Task: estimate the r²SCAN result for AgPtF6 (C2/c).
Answer: maximum local magnetic moment 0.46 μ_B, saturation magnetization 0.00 T and energy change from FM to the most stable non-FM ordering -3.7 meV per magnetic atom

Task: estimate the r²SCAN result for rhodium tetrafluoride (RhF4) (Fdd2, no. 43).
Answer: maximum local magnetic moment 0.51 μ_B, saturation magnetization 0.19 T and energy change from FM to the most stable non-FM ordering 1 meV per magnetic atom

Q: What does r²SCAN+U give for Cs3Mn2F6 (I4/mmm)?
A: The maximum local magnetic moment is 4.18 μ_B, the saturation magnetization is 0.00 T and the energy change from FM to the most stable non-FM ordering is -27 meV per magnetic atom.

Task: estimate the r²SCAN result for Al1 Mn1 Y1 (R-3m, no. 166) (remark: the magnetic order is undecided).
Answer: maximum local magnetic moment 3.88 μ_B, saturation magnetization 0.00 T, abs(P(EF)) 0.0 % and energy change from FM to the most stable non-FM ordering -151.4 meV per magnetic atom